First-principles data

When KAlMo2O8 (P-3m1, No. 164) (+2.4% (0001) biaxial strain) is calculated with PBE, the strain energy Es is 8.932 meV atom⁻¹ and the average in-plane stress (tensile positive) is 3.701 GPa.
When zincblende SiGe (F-43m, No. 216) (-2.25% (001) biaxial strain) is calculated with PET-OMAD-S (machine-learned potential), the strain energy Es is 9.031 meV atom⁻¹ and the average in-plane stress (tensile positive) is -3.143 GPa.
When Ca2Ir2O5 (P4/mmm, No. 123) is calculated with MACE-MPA-0 (machine-learned potential), the softest optical mode frequency at q = 0 (negative if unstable) is -260.1 cm⁻¹.
We ran RPBE on SiC (P-6m2, No. 187) (remark: doubtful: it includes the strain energy of another functional's geometry) and found that its total energy per atom referenced to the wurtzite (B4) structure is 1389 meV atom⁻¹.